DFT results

| Crystal | System | Method | Remark | Result |
|---|---|---|---|---|
| bare W(110) slab | reaction [C5H7O2]* + MoOCl4 → Cl* + [C5H7O2]MoOCl3* at a full inhibitor layer of acetylacetone (enol) (bound by Hacac → C5H7O2* + ½ H2; 2.7 per nm²), 1.48 nm² cell, gas at 10 Pa | transition-state theory on r²SCAN+rVV10 | not checked against measurements; each molecule is taken to wait as the bound ion; from a constrained structure, not a true saddle; other bonds change too; the adsorbed precursor is ionized, so this holds only at about one per cell; the top may be a constrained point on the way into the layer; with estimated vibrations | Arrhenius activation energy of the reaction from the adsorbed state at 400 °C 0.61 eV; log10(ν / s⁻¹) of the reaction out of the adsorbed state at 400 °C 11.8; log10(k/s⁻¹) from the adsorbed state at 400 °C 7.3; log10(forward TOF / s⁻¹) at 400 °C, without the back reaction 4.1 |
| a-HfO₂ with a surface OH coverage of 6.7 per nm² | reaction O-H* + HfCp(NMe2)3 → O-Hf(C5H5)(NMe2)2* + HNMe2 (HfCp(NMe2)3 = (cyclopentadienyl)tris(dimethylamido)hafnium) at a full inhibitor layer of (dimethylamino)trimethylsilane (bound by SiMe3(NMe2) + H* → SiC3H9* + C2H7N; 2.5 per nm²), 1.19 nm² cell, gas at 10 Pa | transition-state theory on HSE06-D3(BJ)//r²SCAN+rVV10 | not checked against measurements; a surface atom is drawn up, over an unknown barrier; an unconfirmed saddle; one patch of a glass that a learned potential made; with estimated vibrations | Arrhenius activation energy of the reaction from the adsorbed state at 250 °C 2.10 eV; log10(k/s⁻¹) from the adsorbed state at 250 °C -12.1; log10 kr (reverse reaction, kr in s⁻¹) at 250 °C 6.3; log10 of the reactive sticking probability at 250 °C -23.1 |
| α-cristobalite SiO₂(101) slab terminated by single silanols at a coverage of 4.9 nm⁻² | reaction O-H* + SiMe3(NMe2) → O-SiMe3* + HNMe2 (SiMe3(NMe2) = (dimethylamino)trimethylsilane), 1.63 nm² cell, gas at 10 Pa | transition-state theory on ωB97M-V//r²SCAN+rVV10 | r2SCAN+rVV10 missed its lab check on sticking probabilities | Arrhenius activation energy of the reaction from the adsorbed state at 250 °C 0.59 eV; log10(k/s⁻¹) from the adsorbed state at 250 °C 5.7; log10 kr (reverse reaction, kr in s⁻¹) at 250 °C 3.2; log10 of the reactive sticking probability at 250 °C -3.8 |
| (0001)-oriented β-Si₃N₄ surface functionalized with chlorine at 6.0 atoms/nm² and NH at 6.0 groups/nm² | reaction Cl* + SiMe3(NMe2) → NMe2* + SiMe3Cl (SiMe3(NMe2) = (dimethylamino)trimethylsilane), 1.50 nm² cell, gas at 10 Pa | transition-state theory on ωB97M-V//r²SCAN+rVV10 | r2SCAN+rVV10 missed its lab check on sticking probabilities; the saddle covers only part of the step | Arrhenius activation energy of the reaction from the adsorbed state at 250 °C 3.78 eV; log10(k/s⁻¹) from the adsorbed state at 250 °C -28.5; log10 kr (reverse reaction, kr in s⁻¹) at 250 °C -29.0; log10 of the reactive sticking probability at 250 °C -41.4 |